DFT-PBEsol gives In4Cu4Bi3Sb (space group No. 215) a formation energy per atom of 0.07 eV atom⁻¹.
SCAN predicts that In6PAs5 (space group Cm) (remark: doubtful: it includes the strain energy of another functional's geometry) has a formation energy per atom of -0.34 eV atom⁻¹.
optB88-vdW predicts that TaVP2O10 (space group No. 99) has a formation energy per atom of -2.62 eV atom⁻¹.
MS1 predicts that SrN (space group C2/m) (remark: doubtful: it includes the strain energy of another functional's geometry) has a formation energy per atom of -0.50 eV atom⁻¹.
hybrid DFT (HSE06) gives HfTiGe (space group No. 189) (remark: doubtful: it includes the strain energy of another functional's geometry) a formation energy per atom of -0.77 eV atom⁻¹.
AM05 predicts that La3Pt2CuIn3 (space group No. 189) (remark: doubtful: it includes the strain energy of another functional's geometry) has a formation energy per atom of -0.78 eV atom⁻¹.
PET-OMat-S (machine-learned potential) gives Ta3TiCu6Ga2 (space group No. 8) a formation energy per atom of 0.02 eV atom⁻¹.
r²SCAN+SOC gives Pt3Ag2 (space group No. 166) (remark: doubtful: it includes the strain energy of another functional's geometry) a formation energy per atom of -0.03 eV atom⁻¹.
vdW-DF2 predicts that Co2PtNiAl2 (space group P4mm) (remark: doubtful: it includes the strain energy of another functional's geometry) has a formation energy per atom of -0.37 eV atom⁻¹.
DFT-PBEsol gives Co2Ni2Cu3 (space group No. 166) a formation energy per atom of 0.04 eV atom⁻¹.
MACE-MPA-0 (machine-learned potential) predicts that Ti2MnIn (space group P4/mmm) (remark: doubtful: it relaxed to a cell whose proportions differ from the given one's by over 8%) has a formation energy per atom of -0.24 eV atom⁻¹.
DFT (LDA) predicts that ordered W0.5Mo0.5S2 (space group No. 7) (remark: doubtful: it includes the strain energy of another functional's geometry) has a formation energy per atom of -1.07 eV atom⁻¹.
vdW-DF-cx predicts that Ga6N5P (space group No. 146) (remark: doubtful: it includes the strain energy of another functional's geometry) has a formation energy per atom of -0.45 eV atom⁻¹.
optB86b-vdW predicts that Mg2Ir3Zn6 (space group No. 12) (remark: doubtful: it includes the strain energy of another functional's geometry) has a formation energy per atom of -0.24 eV atom⁻¹.
WC gives YLuO3 (space group No. 62) (remark: doubtful: it includes the strain energy of another functional's geometry) a formation energy per atom of -3.67 eV atom⁻¹.
PET-OMat-S (machine-learned potential) gives Ba4PdRh7Cd4 (space group No. 8) a formation energy per atom of -0.14 eV atom⁻¹.
hybrid DFT (HSE06) gives Mn3Ga2Al (space group No. 65) (remark: doubtful: it includes the strain energy of another functional's geometry) a formation energy per atom of -0.03 eV atom⁻¹.
vdW-DF-C09 predicts that Ti3Ta2C4 (space group C2/m) (remark: doubtful: it includes the strain energy of another functional's geometry) has a formation energy per atom of -0.92 eV atom⁻¹.
PET-MAD-S 1.6+D3(BJ) (machine-learned potential) gives ordered MoS0.5SeTe0.5 (space group No. 12) a formation energy per atom of -0.70 eV atom⁻¹.
hybrid DFT (HSE06) gives Y2InP (space group No. 166) (remark: doubtful: it includes the strain energy of another functional's geometry) a formation energy per atom of -1.18 eV atom⁻¹.
DFT (r2SCAN) predicts that Ti6CuTe2 (space group P-62m) has a formation energy per atom of -0.42 eV atom⁻¹.
DFT (LDA) predicts that SrSbO2Cl (space group No. 63) has a formation energy per atom of -2.41 eV atom⁻¹.
MACE-MPA-0 (machine-learned potential) predicts that TiNb3Co4Si4 (space group No. 6) has a formation energy per atom of -0.21 eV atom⁻¹.
PET-MAD-S 1.6 (machine-learned potential) predicts that Sc4PTeS2 (space group No. 74) has a formation energy per atom of -1.73 eV atom⁻¹.
MACE-MPA-0 (machine-learned potential) predicts that SrPt4Ga2 (space group No. 136) has a formation energy per atom of -0.74 eV atom⁻¹.
Experimentally, MgWO4 (P2/c) has a formation enthalpy of -1515.9 kJ/mol (298.15 K, emf). WC gives MgWO4 (space group No. 88) (remark: doubtful: it includes the strain energy of another functional's geometry) a formation energy per atom of -2.38 eV atom⁻¹.
r²SCAN+SOC predicts that HfZrMoIr (space group No. 216) (remark: doubtful: it includes the strain energy of another functional's geometry) has a formation energy per atom of -0.60 eV atom⁻¹.
hybrid DFT (HSE06) predicts that L12-ordered CrPt3 (remark: doubtful: it includes the strain energy of another functional's geometry) has a formation energy per atom of -0.34 eV atom⁻¹.
mBEEF predicts that Mg3HgTe2Se2 (space group Cmm2) has a formation energy per atom of -0.96 eV atom⁻¹.
r²SCAN+rVV10 gives Y2CS (space group No. 194) (remark: doubtful: it includes the strain energy of another functional's geometry) a formation energy per atom of -1.61 eV atom⁻¹.
r²SCAN+SOC predicts that TaNb3Pt8 (space group Immm) (remark: doubtful: it includes the strain energy of another functional's geometry) has a formation energy per atom of -0.73 eV atom⁻¹.
SCAN gives Pt3Sn4 (space group R-3m) (remark: doubtful: it includes the strain energy of another functional's geometry) a formation energy per atom of -0.63 eV atom⁻¹.